First-principles data

Calculations on substitutional iridium on the rhodium site in BaRh₂P₂ (I4/mmm, tetragonal) (1 in every 10 substituted) with N12 yield a density of states N(E) averaged over approximately E_F ± 0.4 eV of 0.663 states/eV per atom. Calculations on Ba₅Ag (P4/mmm, tetragonal) with r2SCAN+SOC (remark: doubtful: it includes the strain energy of another functional's geometry) yield a heat of formation of -0.06 eV per atom. Calculations on substitutional germanium on the silicon site in CaIr₂Si (I4₁/amd, tetragonal) (1 in every 8 substituted) with r²SCAN yield a lattice constant a of 4.163 angstrom, a cell parameter along the c axis of 33.51 angstrom, an average distance from the impurity site to the 5 nearest atoms of 2.462 angstrom and a relative change in mean atomic volume of 0.653 %. With PBEsol, we obtain for HfZrC₂ (P3m1, trigonal) a density of states N(E) averaged over approximately E_F ± 0.4 eV of 0.153 states/eV per atom. Calculations on a 2D sheet of HPbOI (C2/m, monoclinic) (1L) with LDA yield a cleavage energy E_cl of 0.48 J/m². With r2SCAN+D4, we obtain for NaBeP (P4/nmm, tetragonal) (remark: doubtful) an average electron effective mass of 0.45 m₀. Calculations on substitutional nitrogen on the oxygen site (site 2 of 2) in TaV₂MoO₆ (P1, triclinic) (1 in every 18 substituted) with HSE06 (remark: doubtful) yield a calculated largest energy gap near the Fermi level of 0.960 eV, a calculated energy gap between occupied and unoccupied states of 0.960 eV, a total spin magnetic moment of the cell of 8 Bohr magnetons and a maximum site-projected spin moment of 2.467 Bohr magnetons. With TM, we obtain for substitutional antimony on the tellurium site (site 1 of 2) in a sheet of Te₂As₂S (1 in every 12 substituted) (remark: doubtful) a work function of 5.11 eV. With SevenNet-0 (machine-learned potential), we obtain for MgBeSn2P4 (I-4) a volume per atom of 22.7 Å3/atom. Calculations on the (100) surface of LiCaBi (Pnma) (3.8 Å film) with r²SCAN yield an ionization potential (IP) of 3.05 eV. With HSE06+D3(BJ), we obtain for Pb substituting for Ga (site 4 of 4) in Ga4SeS3 (P-6m2) (1 in 24) a calculated energy gap between occupied and unoccupied states of 0.419 eV, a total spin magnetic moment of the cell of 1 Bohr magnetons and a maximum site-projected spin moment of 0.130 Bohr magnetons. With r²SCAN, we obtain for substitutional thallium on the mercury site in Cs₂K₂HgSb₂ (R-3m, rhombohedral) (1 in every 4 substituted) a lattice constant a of 6.193 angstrom, a cell parameter along the c axis of 32.14 angstrom, an average distance from the impurity site to the 2 nearest atoms of 2.712 angstrom and a relative change in mean atomic volume of 0.666 %. With HSE06, we obtain for Sr₂Bi₂O₂S₃ (C2/m, monoclinic) a calculated electronic band gap of 2.13 eV. With HSE06, we obtain for Co₄Ni₅(100) (I4/mmm, tetragonal) (7.4 Å thick) a work function of 4.36 eV. With PBEsol, we obtain for the neutral fluorine interstitial in MgCd₃Hg₄Te₈ (Pmm2, orthorhombic) (32-atom simulation cell) a calculated energy gap between occupied and unoccupied states of 0.000 eV. With r2SCAN+rVV10+SOC, we obtain for the (110) surface of NbPt2 (I4/mmm) (7.2 Å film) a density of states N(E) averaged over approximately E_F ± 0.2 eV of 0.594 states/eV per atom.